We ran DFT-PBE on a bcc indium(110) slab (15.7 Å thin film) (remark: doubtful: it includes the strain energy of another functional's geometry) and found that its surface energy γ is 0.2 J/m². In the lab, In (I4/mmm) shows a mean surface energy of 0.63 J/m² (generally measured just below the melting point). When the (001) surface plane of low cristobalite (silicon dioxide) (7.0 Å thin film) is calculated with DFT-PBEsol, the surface energy γ is 2.0 J/m². In the lab, SiO2 (amorphous) shows a mean surface energy of 0.26 J/m² (siloxane (Si-O-Si) surface). When a tetragonal WMoN(110) slab (space group I4_1md) (4.5 Å thin film) is calculated with MACE-MPA-0 (machine-learned potential), the surface energy γ is 2.3 J/m². When a PbFCl-type lanthanum oxychloride(100) slab (10.3 Å thin film) is calculated with SevenNet-l3i5+D3(BJ) (machine-learned potential), the surface energy γ is 0.9 J/m². We ran DFT-PBEsol on a cubic Tl2WCl6(110) slab (space group Fm-3m) (14.2 Å thin film) (remark: doubtful: it includes the strain energy of another functional's geometry) and found that its surface energy γ is 0.1 J/m². When a gamma-titanium aluminide(110) slab (12.0 Å thin film) is calculated with DFT (LDA), the surface energy γ is 1.9 J/m². We ran DFT-PBEsol on a trigonal InYAl2N4(11-20) slab (space group P3m1) (8.5 Å thin film) (remark: doubtful: it includes the strain energy of another functional's geometry) and found that its surface energy γ is 1.1 J/m². When a D022 VPt3(100) slab (7.7 Å thin film) is calculated with MEAM (force field), the surface energy γ is 2.6 J/m².